Calculated properties

When the Mn_Ga–V_Ga pair in wurtzite gallium mononitride [P63mc] (charge +2, spin 5/2, about Cs symmetry, nucleus: Ga with 4 N at 1.93 to 1.94 Å, 5.57 Å from the atom with the most spin, mean of 2 alike) is calculated with PBEsol on HSE06 geometries (remark: a state with opposed spins is lower; the ground state is unsure; not a gapped ground state in this method; the isotropic part lacks core polarization), the isotropic ⁶⁹Ga hyperfine coupling a is -18.6 MHz and the axial ⁶⁹Ga hyperfine coupling b (A∥ = a + 2b) is -0.48 MHz. When Te on As's site next to a vacancy of Ga in zinc-blende GaAs [F-43m] (charge -1, spin 1/2, about Cs symmetry, nucleus: Ga with 4 As at 2.45 to 2.47 Å, 2.45 Å from the atom with the most spin) is calculated with PBEsol on HSE06 geometries (remark: sensitive to the k-mesh; the isotropic part lacks core polarization), the isotropic ⁶⁹Ga hyperfine coupling a is -18.6 MHz and the axial ⁶⁹Ga hyperfine coupling b (A∥ = a + 2b) is 2.00 MHz. When the Be_Ga–V_O pair in monoclinic gallia (charge 0, spin 1/2, on the Ga site with 4 O at a mean 1.84 Å and the O site with 3 Ga at a mean 1.91 Å, about Cs symmetry, nucleus: Ga with 5 O at 1.93 to 2.07 Å, with the most spin, mean of 2 alike) is calculated with DFT-HSE06 (remark: this charge is never the stable one; the isotropic part lacks core polarization), the isotropic ⁶⁹Ga hyperfine coupling a is 1204 MHz and the axial ⁶⁹Ga hyperfine coupling b (A∥ = a + 2b) is 32.9 MHz.